Calculated properties

| compound | case | functional | remark | result |
|---|---|---|---|---|
| a free-standing (111) film of 4 cation layers cut from polar orthorhombic (Pca21) HfO2 | polar axis c, with 1 × (F⁻ added on the positive face and O replaced by F on the negative face) per 45 Å² cell | HSE06 on r2SCAN+rVV10 geometries | this method missed its lab check; the k-mesh can miss a band edge | ionization energy from the bulk VBM at the positive polar surface 8.70 eV; ionisation energy from the bulk band edge (polarisation's negative face) 8.04 eV |
| isolated slab with 5 metal-atom layers built from bulk P42/nmc ZrO2 in the (112) orientation | hkl relative to a 3.6 Å × 3.6 Å × 5.2 Å cell, unpassivated, symmetry enforced | one-shot HSE06 on r2SCAN+rVV10 orbitals and geometries | not checked against measurements; keeps its phase only while its symmetry is held; the k-mesh can miss a band edge | ionization energy averaged over both surfaces 6.35 eV; electron affinity referenced to the mean vacuum level of the two surfaces 1.36 eV; theoretical Eg (counting any surface states) 4.99 eV |
| unsupported (001) nanosheet comprising 6 cationic layers of m-Hf0.5Zr0.5O2 (P21/c) | alternating planes of hafnium and zirconium, lateral lattice allowed to relax, areas as originally cut, pristine surfaces | r2SCAN+rVV10 | not checked against measurements; the film left that phase as it relaxed, and what it became depends on the search; the k-mesh can miss a band edge | ionization energy averaged over both surfaces 8.32 eV; electron affinity referenced to the mean vacuum level of the two surfaces 3.51 eV; theoretical Eg (counting any surface states) 4.82 eV |
| free-standing (01-11) film of 6 cation layers cut from hexagonal (P-3m1) La2O3 | indexed on a 3.9 × 3.9 × 6.1 Å cell, 2×1 cell, with 1 × (O replaced by 2 F) on each face per 55 Å² cell | r2SCAN+rVV10 | the same calculation in HSE06 missed its lab check; the k-mesh can miss a band edge | ionisation energy I from bulk Ev (mean of top and bottom faces) 5.94 eV |